Calculated properties

Q: What does HSE06 (relaxed in HSE06) give for a-In-Ga-Zn-O (In:Ga:Zn = 1:1:2) containing an H_i defect (remark: a learned potential made the glass; not checked against measurements; in r2SCAN it would probably ionise first at some sites)?
A: The standard deviation over sites of the lowest single-hop barrier (charge -1, H moves among the metals) is 0.32 eV.